Simulation summary

PBEsol gives AgMgY2 in Fm-3m a density of states within about 0.4 eV of the Fermi energy of 1.058 states/eV per atom.

r2SCAN predicts that Fe(Co)^{0} (site 2 of 2) in Co3Fe4 in I4/mmm (35-atom simulation cell) has a density of states within about 0.4 eV of the Fermi energy of 0.375 states/eV per atom, a degree of spin polarisation around E_F of -30.47 %, a net magnetic moment of the simulation cell (spin only) of 85.79 Bohr magnetons and a maximum spin magnetic moment on a single atom of 3.080 Bohr magnetons.